Within r²SCAN+rVV10, wz-GaN with a cation-site Sc concentration of 45.8% (stress-free, single Ga$_{26}$Sc$_{22}$N$_{48}$ special quasirandom structure, lowest-barrier path found without constraints for polarization reversal in 48 formula units) (remark: not checked against measurements) is found to have a switching barrier of 68.8 meV per formula unit.
Within PBEsol, Pca2₁ Hf$_{0.5}$Zr$_{0.5}$O$_2$ with 12.5% Bi on cation sites, compensated by vacancies on 3.12% of O sites (zero stress, single Hf$_{14}$Zr$_{14}$Bi$_4$O$_{62}$ SQS, homogeneous polarization switching via Pbcm, O ions crossing the cation planes) (remark: not checked against measurements) is found to have a switching barrier of 158.4 meV per formula unit, an energy of the reversed state relative to the start, with the dopants left in place of 28.3 meV per formula unit and a spontaneous polarization (half the charge switched along c) of 70.4 μC/cm².
Mg and Si co-doped wurtzite GaN (16.7% and 16.7% of cation sites, respectively) (stress-free, single Ga$_{32}$Mg$_8$Si$_8$N$_{48}$ special quasirandom structure, lowest-barrier path found without constraints for polarization reversal in 48 formula units) was studied in r²SCAN+rVV10 (remark: not checked against measurements), where its switching barrier equals 103.6 meV per formula unit.
ZrO$_2$ (Pca2₁) ((001) film, +1% biaxial strain, lowest-barrier unconstrained switching path found, 32 f.u.) was studied in r²SCAN+rVV10 (remark: not checked against measurements), where its switching barrier equals 36.3 meV per formula unit.
Within HSE06 on r²SCAN+rVV10 geometries, Ca and Zr co-doped wurtzite AlN (16.7% and 16.7% of cation sites, respectively) (fully relaxed, one Al$_{32}$Ca$_8$Zr$_8$N$_{48}$ SQS, uniform switching through the layered hexagonal (P6_3/mmc) structure) (remark: not checked against measurements) is found to have a switching barrier of 163.6 meV per formula unit.
polar orthorhombic (Pca21) Hf0.5Zr0.5O2 with Y on 12.5% of the cation sites and compensating vacancies on 3.12% of the O sites (stress-free, one quasi-random Hf14Zr14Y4O62 cell, lowest unconstrained path found for polarization reversal in 32 formula units) was studied in r²SCAN+rVV10 (remark: not checked against measurements), where its switching barrier equals 68.7 meV per formula unit.
Be,O-codoped wurtzite Al$_{0.67}$Sc$_{0.33}$N with 2.08% of the cation sites occupied by Be and 2.08% of the anion sites by O (fully relaxed, one Al$_{31}$Sc$_{16}$BeN$_{47}$O SQS, uniform switching through the layered hexagonal (P6_3/mmc) structure) was studied in PBEsol (remark: not checked against measurements), where its switching barrier equals 57.6 meV per formula unit, its energy of the reversed state relative to the start, with the dopants left in place equals 1.5 meV per formula unit and its spontaneous polarization (half the charge switched along c) equals 107.9 μC/cm².
wz-AlN with a cation-site In concentration of 16.7% (film orientation (0001), biaxial strain -2%, one Al$_{40}$In$_8$N$_{48}$ SQS, switching path: uniform, via layered hexagonal) was studied in LDA (remark: not checked against measurements), where its switching barrier equals 652.5 meV per formula unit, its energy of the reversed state relative to the start, with the dopants left in place equals 0.3 meV per formula unit and its spontaneous polarization (half the charge switched along c) equals 142.0 μC/cm².
Sc- and F-doped o-ZrO$_2$ (Pca2₁), Sc on 12.5% of cation sites and F on 6.25% of anion sites (stress-free, single Zr$_{28}$Sc$_4$O$_{60}$F$_4$ special quasirandom structure, collective polarization reversal through the nonpolar tetragonal intermediate) was studied in HSE06 on r²SCAN+rVV10 geometries (remark: not checked against measurements), where its switching barrier equals 50.1 meV per formula unit.
wz-GaN with a cation-site La concentration of 16.7% (film orientation (0001), biaxial strain +3%, one Ga$_{40}$La$_8$N$_{48}$ SQS, switching path: uniform, via layered hexagonal) was studied in HSE06 on r²SCAN+rVV10 geometries (remark: not checked against measurements), where its switching barrier equals 364.8 meV per formula unit.
polar orthorhombic (Pca21) HfO2 with Lu on 6.25% of the cation sites and Ta on 6.25% of the cation sites (stress-free, one quasi-random Hf28Lu2Ta2O64 cell, uniform polarization reversal with oxygen crossing the cation planes, through Pbcm) was studied in HSE06 on r²SCAN+rVV10 geometries (remark: not checked against measurements), where its switching barrier equals 193.4 meV per formula unit.
Within r2SCAN, Pca2₁ ZrO$_2$ with 6.25% Y on cation sites, compensated by vacancies on 1.56% of O sites ((001) film, +2% biaxial strain, one Zr$_{30}$Y$_2$O$_{63}$ SQS, lowest-barrier unconstrained switching path found, 32 f.u.) (remark: not checked against measurements; the path passes a structure below both polar states) is found to have a switching barrier of 5.9 meV per formula unit.
Within r²SCAN+rVV10, Ca and Zr co-doped wurtzite AlN (12.5% and 12.5% of cation sites, respectively) (fully relaxed, one Al$_{36}$Ca$_6$Zr$_6$N$_{48}$ SQS, uniform switching through the layered hexagonal (P6_3/mmc) structure) (remark: not checked against measurements) is found to have a switching barrier of 169.9 meV per formula unit, an energy of the reversed state relative to the start, with the dopants left in place of -10.0 meV per formula unit and a spontaneous polarization (half the charge switched along c) of 115.2 μC/cm².
Within LDA, polar orthorhombic (Pca21) Hf0.5Zr0.5O2 with Sc on 6.25% of the cation sites and compensating vacancies on 1.56% of the O sites ((111) film at +3% biaxial strain, one quasi-random Hf15Zr15Sc2O63 cell, uniform polarization reversal through the tetragonal structure) (remark: not checked against measurements) is found to have a switching barrier of 20.8 meV per formula unit, an energy of the reversed state relative to the start, with the dopants left in place of 6.8 meV per formula unit and a spontaneous polarization (half the charge switched along c) of 43.6 μC/cm².
Pca2₁ ZrO$_2$ with 6.25% Gd on cation sites, compensated by vacancies on 1.56% of O sites ((111) layer under equibiaxial strain of +1%, one Zr$_{30}$Gd$_2$O$_{63}$ special quasi-random cell, domain-wall-free switching through Pbcm with oxygen displaced across the cation layers) was studied in r2SCAN (remark: not checked against measurements), where its switching barrier equals 161.6 meV per formula unit, its energy of the reversed state relative to the start, with the dopants left in place equals 8.1 meV per formula unit and its spontaneous polarization (half the charge switched along c) equals 70.0 μC/cm².
Within HSE06 on r²SCAN+rVV10 geometries, V- and N-doped o-HfO$_2$ (Pca2₁), V on 12.5% of cation sites and N on 6.25% of anion sites (stress-free, single Hf$_{28}$V$_4$O$_{60}$N$_4$ special quasirandom structure, lowest-barrier path found without constraints for polarization reversal in 32 formula units) (remark: not checked against measurements) is found to have a switching barrier of 58.3 meV per formula unit.